Calculated properties

hybrid DFT (HSE06) predicts that Na5SbS4Cl2 (space group Amm2, #38) has a calculated E_g of 3.4 eV.
DFT (r2SCAN) gives ZrNa2Se3 (space group C2/m, #12) an electron effective mass m* of 0.83 m_0.
DFT (r2SCAN) predicts that Cu3KSe2 (space group C2/m, #12) has a ΔE_f of -0.5 eV/atom.
DFT (r2SCAN) predicts that Sc2YLa (space group Cmmm, #65) has a n(La 5d) per atom summed over filled states of 2.9, a DOS-weighted average of E − E_F over occupied La 5d states of -1.01 eV, a n(La 4f) per atom summed over filled states of 0.1, a DOS-weighted average of E − E_F over occupied La 4f states of -0.41 eV, a n(Y 4d) per atom summed over filled states of 2.2 and a DOS-weighted average of E − E_F over occupied Y 4d states of -0.89 eV.